1. monoclinic Ca4TbO(BO3)3 [Cm], (010)-oriented surface: band alignment (HSE06, as a correction to r²SCAN) (remark: from the mean of two faces 0.7 eV apart; a learned potential puts a cut that couldn't be used 0.31 J/m² lower; 4f levels left out) HSE06 CBO vs. GaN 2.47 eV, HSE06 valence band offset (hole barrier) from GaN 0.56 eV, lower of the electron and hole barriers from GaN (HSE06, most stable facet) 0.56 eV
2. monoclinic LaY3Sc4O12 [Pm], (12-1)-oriented surface: band alignment (HSE06, as a correction to r²SCAN) HSE06 CBO vs. GaN 2.12 eV, HSE06 valence band offset (hole barrier) from GaN 0.87 eV, lower of the electron and hole barriers from GaN (HSE06, most stable facet) 0.87 eV
3. orthorhombic CaY2O4 [Pnma], (010)-oriented surface, against: GaN: band alignment (HSE06, as a correction to r²SCAN) HSE06 CBO vs. GaN 3.31 eV, HSE06 valence band offset (hole barrier) from GaN -1.19 eV, barrier height min(Φe, Φh) from GaN at the HSE06 level -1.19 eV
4. hexagonal SrSnO3 [P6_3/mmc], (10-10)-oriented surface: band alignment (HSE06, as a correction to r²SCAN) HSE06 CBO vs. GaN -0.34 eV, HSE06 valence band offset (hole barrier) from GaN 0.04 eV, lower of the electron and hole barriers from GaN (HSE06, most stable facet) -0.34 eV
5. monoclinic Sr2ScSbO6, (001)-oriented surface: band alignment (HSE06, as a correction to r²SCAN) (remark: from the mean of two faces 1.7 eV apart) HSE06 CBO vs. GaN 3.02 eV, HSE06 valence band offset (hole barrier) from GaN -0.44 eV, lower of the electron and hole barriers from GaN (HSE06, most stable facet) -0.44 eV
6. monoclinic La2SiO5 [P2_1/c], (10-1)-oriented surface: band alignment (HSE06, as a correction to r²SCAN) HSE06 CBO vs. GaN 2.49 eV, HSE06 valence band offset (hole barrier) from GaN 0.52 eV, lower of the electron and hole barriers from GaN (HSE06, most stable facet) 0.52 eV
7. perovskite PrScO3, (100)-oriented surface: band alignment (HSE06, as a correction to r²SCAN) (remark: 4f levels left out) HSE06 CBO vs. GaN 2.25 eV, HSE06 valence band offset (hole barrier) from GaN 0.66 eV, lower of the electron and hole barriers from GaN (HSE06, most stable facet) 0.66 eV
8. orthorhombic La2Ti2O7 [Cmc2_1], (010)-oriented surface: band alignment (HSE06, as a correction to r²SCAN) HSE06 CBO vs. GaN 0.23 eV, HSE06 valence band offset (hole barrier) from GaN 1.11 eV, lower of the electron and hole barriers from GaN (HSE06, most stable facet) 0.23 eV